{"formula": "Mo(110) slab with a p(2×1) array of O adatoms in threefold-coordinated hollows (½ monolayer)", "case": "C atom (bonded to 2 H and 2 C; C-C 1.52 Å) of intact adsorbed BuSH, coverage 0.89 × 10¹⁴ cm⁻²", "xc": "PBEsol ΔSCF on r²SCAN+rVV10 geometries", "remark": "its lab check passed, but had no case like this; at best metastable, as a reacted form is lower; the hole is probably overscreened in this small cell", "C 1s binding energy (referenced to the Fermi level, calibrated to one measured line) [eV]": 284.94}
{"formula": "β-Si3N4 (0001) facet functionalized with NH2 at 6.0/nm² and NH at 6.0/nm²", "case": "C atom (bonded to 3 H and C; one of 2 alike) of intact adsorbed ZnEt2, coverage 0.67 × 10¹⁴ cm⁻²", "xc": "HSE06 ΔSCF on r²SCAN+rVV10 geometries", "remark": "its lab check passed, but had no case like this", "E_B(C 1s) (adsorbate-free surface E_vac = 0, calibrated to one experimental line) [eV]": 288.59}
{"formula": "(101) surface of α-cristobalite SiO2 with a single-silanol density of 4.9 nm⁻²", "case": "C atom (in C2F3O2; bonded to 2 O and C) of the adsorbed product of the step OH* + CF3COOH → O2CCF3* + H2O, coverage 0.61 × 10¹⁴ cm⁻²", "xc": "HSE06 ΔSCF on r²SCAN+rVV10 geometries", "remark": "its lab check passed, but had no case like this; the product may have lower forms; less sure, as electrons probably drifted into a level that the hole pulls down", "E_B(C 1s) (adsorbate-free surface E_vac = 0, calibrated to one experimental line) [eV]": 295.92}
{"formula": "Ir(111) with a quarter monolayer of O adsorbed at fcc hollows in a (2×2) pattern", "case": "C atom (in C9H15Pt; bonded to H, 2 C and Pt; one of 3 alike) of the adsorbed product of the step Pt(MeCp)Me3 → C9H15Pt* + H* (Pt(MeCp)Me3 dissociates at a C-H bond of the ring's methyl), coverage 0.98 × 10¹⁴ cm⁻²", "xc": "PBEsol ΔSCF on r²SCAN+rVV10 geometries", "remark": "its lab check passed, but had no case like this; the product may have lower forms", "C 1s binding energy (referenced to the Fermi level, calibrated to one measured line) [eV]": 284.63}
{"formula": "Si(100)-(2×1) with every dimer capped by one OH and one H, the OH groups aligned on one side of the row", "case": "C atom (bonded to 3 H and N; one of 8 alike) of intact adsorbed Zr(NMe2)4, coverage 0.85 × 10¹⁴ cm⁻²", "xc": "PBEsol ΔSCF on r²SCAN+rVV10 geometries", "remark": "its lab check passed, but had no case like this; at best metastable, as a reacted form is lower", "E_B(C 1s) (adsorbate-free surface E_vac = 0, calibrated to one experimental line) [eV]": 289.52}
{"formula": "pristine Ru(0001)", "case": "C atom (in C9H10O3Ru; bonded to O, and to 3 Ru of the surface) of reacted tricarbonyl(2,3-dimethylbutadiene)ruthenium (split into C8H10O2Ru (on Ru) and CO (on Ru)), coverage 0.99 × 10¹⁴ cm⁻²", "xc": "r²SCAN ΔSCF on r²SCAN+rVV10 geometries", "remark": "its lab check passed, but had no case like this; other products may be lower", "C 1s binding energy (referenced to the Fermi level, calibrated to one measured line) [eV]": 284.79}
{"formula": "hydrogen-passivated Si0.5Ge0.5(100)-2×1 surface (one H on each dimer atom)", "case": "C atom (in C2H5Zn; bonded to 3 H and C) of reacted ZnEt2 (split into C2H5Zn (on Ge) and C2H5 (on Si)), coverage 0.82 × 10¹⁴ cm⁻²", "xc": "r²SCAN ΔSCF on r²SCAN+rVV10 geometries", "remark": "its lab check passed, but had no case like this; one random arrangement of the alloy; other products may be lower", "E_B(C 1s) (adsorbate-free surface E_vac = 0, calibrated to one experimental line) [eV]": 289.73}
{"formula": "bare RuAl(110)", "case": "C atom (bonded to O and Mo; one of 3 alike) of intact adsorbed Mo(CO)6, coverage 1.00 per nm²", "xc": "RPBE ΔSCF on r²SCAN+rVV10 geometries", "remark": "its lab check passed, but had no case like this; at best metastable, as a reacted form is lower", "C 1s binding energy (referenced to the Fermi level, calibrated to one measured line) [eV]": 285.74}
{"formula": "bare amorphous InGaZnO4", "case": "C atom (bonded to O and W; one of 5 alike) of intact adsorbed W(CO)6, coverage 0.86 per nm²", "xc": "HSE06 ΔSCF on r²SCAN+rVV10 geometries", "remark": "its lab check passed, but had no case like this; one small patch, and a learned potential made the glass; a bond of the surface opens; less sure, as electrons probably drifted into a level that the hole pulls down", "E_B(C 1s) (adsorbate-free surface E_vac = 0, calibrated to one experimental line) [eV]": 293.65}
{"formula": "amorphous Al2O3 bearing 7.2 fluorine atoms per square nanometer", "case": "C atom (bonded to 2 H, C and Al; one of 2 alike) of intact adsorbed AlEt3, coverage 0.90 × 10¹⁴ cm⁻²", "xc": "PBEsol ΔSCF on r²SCAN+rVV10 geometries", "remark": "its lab check passed, but had no case like this; one small patch, and a learned potential made the glass; the surface is metastable, as it has a lower form; partly dissociated, with a bond stretched by over 18%; a bond of the surface opens", "E_B(C 1s) (adsorbate-free surface E_vac = 0, calibrated to one experimental line) [eV]": 289.72}
{"formula": "clean CoSi2(111) with the surface stacking sequence Si/Co/Si", "case": "C atom (bonded to H and 2 C, and to Si of the surface; one of 2 alike) of intact adsorbed CpH, coverage 0.91 × 10¹⁴ cm⁻²", "xc": "RPBE ΔSCF on r²SCAN+rVV10 geometries", "remark": "its lab check passed, but had no case like this", "C 1s binding energy (referenced to the Fermi level, calibrated to one measured line) [eV]": 283.82}
{"formula": "hydroxylated monoclinic HfO2(-111), with 2.3 terminal OH and 2.3 bridging OH per nm²", "case": "C atom (in C9H21O3Ti; bonded to H, O and 2 C; one of 3 alike) of the adsorbed product of the step O-H* + Ti(OiPr)4 → O-Ti(OiPr)3* + iPrOH, coverage 0.76 per nm²", "xc": "PBEsol ΔSCF on r²SCAN+rVV10 geometries", "remark": "its lab check passed, but had no case like this; the product may have lower forms", "E_B(C 1s) (adsorbate-free surface E_vac = 0, calibrated to one experimental line) [eV]": 291.46}
{"formula": "pristine Al(111)", "case": "C atom (bonded to 3 H and Si; one of 3 alike) of intact adsorbed SiMe3(NMe2), coverage 0.91 × 10¹⁴ cm⁻²", "xc": "RPBE ΔSCF on r²SCAN+rVV10 geometries", "remark": "its lab check passed, but had no case like this; the hole is probably overscreened in this small cell", "C 1s binding energy (referenced to the Fermi level, calibrated to one measured line) [eV]": 285.07}
{"formula": "gaseous dichlorobis(cyclopentadienyl)zirconium (ZrCp2Cl2)", "case": "C atom (bonded to H, 2 C and Zr; one of 10 alike), isolated molecule", "xc": "RPBE ΔSCF on r²SCAN+rVV10 geometries", "remark": "its lab check passed, but lacked some of these elements", "C 1s XPS binding energy on the vacuum scale with single-line experimental calibration [eV]": 290.41, "XPS chemical shift of C 1s vs. C bonded to 4 H in CH4(g) [eV]": -0.43}
{"formula": "bare Cu(111)", "case": "C atom (bonded to 3 H and N) of intact adsorbed MeNHNH2, coverage 1.14 per nm²", "xc": "r²SCAN ΔSCF on r²SCAN+rVV10 geometries", "remark": "its lab check passed, but had no case like this; the hole is probably overscreened in this small cell", "C 1s binding energy (referenced to the Fermi level, calibrated to one measured line) [eV]": 286.58}
{"formula": "gaseous tris(trimethylsilyl)antimony (Sb(SiMe3)3)", "case": "C atom (bonded to 3 H and Si; one of 9 alike), isolated molecule", "xc": "RPBE ΔSCF on r²SCAN+rVV10 geometries", "remark": "its lab check passed, but lacked some of these elements", "C 1s XPS binding energy on the vacuum scale with single-line experimental calibration [eV]": 289.50, "XPS chemical shift of C 1s vs. C bonded to 4 H in CH4(g) [eV]": -1.34}
{"formula": "clean NiSi(010) (Pnma setting, b the shortest axis)", "case": "C atom (bonded to 3 H and C) of intact adsorbed Pt(MeCp)Me3, coverage 0.89 × 10¹⁴ cm⁻²", "xc": "r²SCAN ΔSCF on r²SCAN+rVV10 geometries", "remark": "its lab check passed, but had no case like this; the thin slab distorts; the surface is metastable, as it has a lower form; partly dissociated, with a bond stretched by over 18%; at best metastable, as a reacted form is lower; a charge-transfer final state, so the main line may lie higher", "C 1s binding energy (referenced to the Fermi level, calibrated to one measured line) [eV]": 285.25}
{"formula": "bare Rh(111)", "case": "C atom (bonded to 3 H and Si; C-Si 1.89 Å) of intact adsorbed SiMe3(NHSiMe3), coverage 1.01 per nm²", "xc": "RPBE ΔSCF on r²SCAN+rVV10 geometries", "remark": "its lab check passed, but had no case like this; at best metastable, as a reacted form is lower", "C 1s binding energy (referenced to the Fermi level, calibrated to one measured line) [eV]": 283.33}